Computed values

formula, space group, system, method, formation energy [eV/atom], measured
monoclinic ordered VBr₀.₅Cl₃.₅, No. 6, -, r²SCAN+U+rVV10, -1.17, -
NaTlF2, R-3m, -, DFT (r2SCAN), -2.36, -
tetragonal Cu1 F6 Ga1 K1, No. 113, -, HSE06+D3, -2.51, -
BF3, Cmcm, -, optB86b-vdW, -2.86, -
Sr2FeWO6, P21/c, -, DFT (PBE), -2.37, -
tetragonal Bi2 Ca1, No. 141, -, DFT (r2SCAN), -0.59, -
cubic Ba2 Hf1 O6 Ti1, No. 225, -, DFT (r2SCAN), -3.54, -
orthorhombic P1 Rb1 S3, No. 19, -, HSEsol, -0.76, -
orthorhombic Al1 Ti2 Zr1, No. 63, -, DFT (PBE), -0.26, -
tetragonal K1 O6 Ta1 W1, No. 76, -, DFT (r2SCAN), -2.68, -
NaTl3Se4, I422, -, DFT (r2SCAN), -0.52, -
CsTi2ICl4, Cmmm, -, r²SCAN+U+rVV10, -1.79, -
monoclinic rhodium vanadate, No. 13, -, DFT (r2SCAN), -1.82, -
Sb2O3, I-43m, -, DFT (PBE), -1.21, Sb2O3 (phase not stated): formation enthalpy -168.4 kcal/mol (298 K)
Li2Cr3SnO8, R-3m, -, DFT (r2SCAN), -2.22, -
orthorhombic Au1 Y2, No. 62, -, DFT (r2SCAN), -0.71, -
cubic Br1 Mo1 S1, No. 216, -, optB86b-vdW, -0.83, -
tetragonal S1 Ta7 Zr2, No. 129, nonmagnetic calculation, DFT (PBE), -0.27, -
La3Re5Si7, Pmm2, -, DFT (r2SCAN), -0.52, -
NaMg2PS, P3m1, -, DFT (r2SCAN), -1.12, -
CdTeO3, Pnma, -, DFT (PBE), -1.06, CdTeO3 (phase not stated): formation enthalpy -645.6 kJ/mol (crystalline)
SrCa3Sn2, Pn-3m, -, DFT (r2SCAN), -0.73, -
rhombohedral O3 Ti1 V1, No. 161, -, r²SCAN+U+rVV10, -2.90, -
rhombohedral F3 Na3 O3 Te1, No. 146, -, r²SCAN+rVV10, -2.14, -